Calculated properties

We ran MS-PBEl on Os substituting for Ir in MoIrO6 (space group P4/mnc) (1 in 4) (remark: doubtful: it includes the strain energy of another functional's geometry) and found that its substitutional energy is -2.2 eV.
When a substitutional Pd impurity at the Rh site (Pd_Rh) (next to 2 Cu, 6 Mg and 6 Rh) in monoclinic CuRh6Mg5 (space group C2/m) (1 in 12) is calculated with DFT (LDA) (remark: doubtful: it includes the strain energy of another functional's geometry), the substitutional energy is -0.8 eV.
We ran DFT-PBEsol on a substitutional Mn impurity at the Cr site (Mn_Cr) in cubic Cr4NbHf (space group F-43m) (1 in 16) and found that its substitutional energy is -0.2 eV.
When Sn substituting for Ag (site 1 of 2) in Ag3PSe4 (space group Pmn21) (1 in 12) is calculated with MS-PBEl (remark: doubtful: it includes the strain energy of another functional's geometry), the substitutional energy is 0.3 eV.
When Pt substituting for Rh in Mg2NbRh4In (space group P4/mmm) (1 in 16) is calculated with DFT-HSE06 (remark: doubtful: it includes the strain energy of another functional's geometry), the substitutional energy is 0.2 eV.
We ran r2SCAN+SOC on a substitutional Br impurity at the Te site (Br_Te) (site 2 of 4) in monoclinic Ga5AuTe8 (space group C2) (1 in 16) (remark: doubtful: it includes the strain energy of another functional's geometry) and found that its substitutional energy is -0.1 eV.
When a substitutional Zr impurity at the Cu site (Zr_Cu) in trigonal Al3Cu2 (space group P-3m1) (1 in 18) is calculated with AM05 (remark: doubtful: it includes the strain energy of another functional's geometry), the substitutional energy is 1.6 eV.
When In substituting for Cd in CdZn3S3Se (space group Pma2) (1 in 4) is calculated with r2SCAN+D3(BJ)+SOC (remark: doubtful: it includes the strain energy of another functional's geometry), the substitutional energy is 1.5 eV.
We ran DFT-PBEsol on a substitutional Sc impurity at the Cu site (Sc_Cu) in triclinic cupric tungstate (space group P-1) (1 in 4) (remark: not the ground state) and found that its substitutional energy is -8.0 eV.
We ran MS1 on a substitutional Cu impurity at the Mn site (Cu_Mn) (site 2 of 4) in trigonal Mn8WNb3 (space group P3m1) (1 in 24) (remark: doubtful: it includes the strain energy of another functional's geometry) and found that its substitutional energy is 0.1 eV.
When a substitutional Gd impurity at the Y site (Gd_Y) (14-fold site) in trigonal In2RuY6 (space group P31m) (1 in 18) is calculated with DFT-PBEsol, the substitutional energy is 0.0 eV.
We ran rev-vdW-DF2 on a substitutional Te impurity at the As site (Te_As) (next to 1 Al and 3 Ga) in monoclinic Al2Ga2AsSb3 (space group Pm) (1 in 4) (remark: doubtful: it includes the strain energy of another functional's geometry) and found that its substitutional energy is 0.5 eV.
We ran DFT-r2SCAN on a substitutional Pb impurity at the Cd site (Pb_Cd) in monteponite (cadmium monoxide) (1 in 16) and found that its substitutional energy is 0.6 eV.
When a substitutional O impurity at the N site (O_N) in triclinic La4MgN (space group P-1) (1 in 6) is calculated with BEEF-vdW (remark: doubtful: it includes the strain energy of another functional's geometry), the substitutional energy is -2.9 eV.
We ran DFT-HSE06 on a substitutional C impurity at the O site (C_O) in ceria (ceric oxide) (space group Fm-3m) (1 in 32) (remark: doubtful: it includes the strain energy of another functional's geometry) and found that its substitutional energy is 9.2 eV.
We ran DFT-HSE06 on P substituting for Se in Be2SeTe (space group I-42d) (1 in 16) and found that its substitutional energy is 2.4 eV.
When a substitutional Sc impurity at the Zr site (Sc_Zr) in tetragonal Pt3ZrMg2 (space group P4/mmm) (1 in 4) is calculated with DFT-HSE06 (remark: doubtful: it includes the strain energy of another functional's geometry), the substitutional energy is -0.6 eV.
When a substitutional Ag impurity at the Ni site (Ag_Ni) in Heusler Ni2MgSb (1 in 16) is calculated with DFT-PBEsol, the substitutional energy is 0.9 eV.
We ran DFT (LDA) on a substitutional Ag impurity at the Ge site (Ag_Ge) in monoclinic Ge2N2O (space group Cm) (1 in 12) (remark: doubtful: it includes the strain energy of another functional's geometry) and found that its substitutional energy is 7.1 eV.
We ran r2SCAN+D3(BJ) on a substitutional N impurity at the O site (N_O) (site 4 of 6) in monoclinic VO3 (space group C2/m) (1 in 24) (remark: doubtful: it includes the strain energy of another functional's geometry) and found that its substitutional energy is 4.8 eV.
We ran DFT-HSE06 on a substitutional Li impurity at the Cu site (Li_Cu) in tetragonal Cu2Au3 (space group I4/mmm) (1 in 10) (remark: doubtful: it includes the strain energy of another functional's geometry) and found that its substitutional energy is -0.9 eV.
We ran DFT-PBEsol on a substitutional As impurity at the Si site (As_Si) (site 1 of 2) in orthorhombic AgLaCaSi3 (space group Fmmm) (1 in 12) and found that its substitutional energy is -0.1 eV.
When a substitutional In impurity at the Cu site (In_Cu) in tetragonal bismuth cuprate (space group I4/mmm) (1 in 5) is calculated with DFT-HSE06 (remark: doubtful: it includes the strain energy of another functional's geometry), the substitutional energy is -1.3 eV.
We ran PET-OMat-S+D3(BJ) (machine-learned potential) on Cd substituting for Ga (site 1 of 2) in InGaSe2 (space group R3m) (1 in 8) and found that its substitutional energy is 0.7 eV.
We ran SevenNet-l3i5+D3(BJ) (machine-learned potential) on Ge substituting for As (site 4 of 4) in Ga7AlP4As4 (space group P3m1) (1 in 12) and found that its substitutional energy is 0.9 eV.
When a substitutional P impurity at the S site (P_S) (site 1 of 3) in monoclinic Ge2Sb4S3Te5 (space group Cm) (1 in 9) is calculated with r2SCAN+rVV10, the substitutional energy is 0.8 eV.
When a substitutional Pb impurity at the Mg site (Pb_Mg) in tetragonal Pd5YMg2 (space group I4/mmm) (1 in 8) is calculated with SevenNet-0 (machine-learned potential), the substitutional energy is 1.3 eV.
We ran DFT-PBEsol on Sn substituting for Rh in Nb3Rh (space group Pm-3n) (1 in 8) and found that its substitutional energy is 0.5 eV.
We ran DFT-r2SCAN on Ni substituting for Mg in Mg2GeO4 (space group I41/amd) (1 in 8) and found that its substitutional energy is 3.7 eV.
When Sb substituting for Ge in Rb2CdGe (space group Cmcm) (1 in 8) is calculated with DFT (LDA) (remark: doubtful: it includes the strain energy of another functional's geometry), the substitutional energy is -0.9 eV.
When a substitutional Ag impurity at the Au site (Ag_Au) in tetragonal AuNi4La2Sb3 (space group P-4m2) (1 in 4) is calculated with DFT-r2SCAN, the substitutional energy is 0.5 eV.
We ran r2SCAN+D3(BJ) on a substitutional As impurity at the Sb site (As_Sb) (site 1 of 3) in trigonal SbTe (space group P-3m1) (1 in 24) and found that its substitutional energy is 0.4 eV.